DFT results

We ran r2SCAN+rVV10 on a slab model of the monoclinic Hf0.5Zr0.5O2 (111) surface (P21/c, free-standing, 5 cation layers) (Hf and Zr in alternate planes, with 5 H2O taken up on each face per 49 Å² cell) (remark: the same calculation in HSE06 missed its lab check; some molecules are loosely bound and turn easily; sensitive to the arrangement of H; the k-mesh can miss a band edge) and found that its ionisation potential from the bulk valence band maximum at the higher-vacuum-level face is 5.47 eV and its depth of the bulk valence band maximum below the lower of the two surface vacuum levels is 5.38 eV.

We ran r2SCAN+rVV10 on a freestanding HfO2 membrane with (001) faces and 6 cation layers, derived from the tetragonal P42/nmc polymorph (indexed on a 3.6 × 3.6 × 5.2 Å cell, at -1.5% biaxial strain, bare) (remark: not checked against measurements; the k-mesh can miss a band edge) and found that its ionization energy averaged over both surfaces is 7.88 eV, its electron affinity E_vac − EC (avg. of both sides) is 3.54 eV and its calculated band gap (counting any surface states) is 4.35 eV.

We ran one-shot HSE06 on r2SCAN+rVV10 orbitals and geometries on an isolated slab with 5 metal-atom layers built from bulk non-polar Pbcn ZrO2 in the (111) orientation (indexed on a 5.0 × 5.6 × 5.2 Å cell, with 1 HF taken up on each face per 48 Å² cell) (remark: not checked against measurements; the Pbcn crystal isn't quite a minimum; it may have no barrier to the lower form; sensitive to the arrangement of H; only metastable; the k-mesh can miss a band edge) and found that its ionization energy averaged over both surfaces is 8.44 eV, its electron affinity E_vac − EC (avg. of both sides) is 2.43 eV and its calculated band gap (counting any surface states) is 6.01 eV.